Computed values

TiAg2BaSe4(010) surface (No. 23), film 3.7 angstroms in thickness by DFT-PBEsol -> EA 4.14 eV
EuGe2-type CaSi2(11-20) surface, film 7.8 angstroms in thickness by DFT-PBEsol (remark: doubtful: it includes the strain energy of another functional's geometry) -> surface energy 0.96 J m-2
Mo2AsP(100) surface (No. 31), film 4.9 angstroms in thickness by WC (remark: doubtful: it includes the strain energy of another functional's geometry) -> surface energy 2.01 J m-2
delta′-NbN (P63/mmc), (10-10) surface, 5.2 Å film by DFT-PBEsol (remark: doubtful: it includes the strain energy of another functional's geometry) -> surface energy 2.53 J m-2